First-principles data

G0W0 with spin-orbit coupling gives GeO₆Si₂ [C2] a computed band-gap energy of 8.60 eV.

r²SCAN+rVV10 gives Sb3O5F4 [C2/c] a computed band-gap energy of 0.00 eV.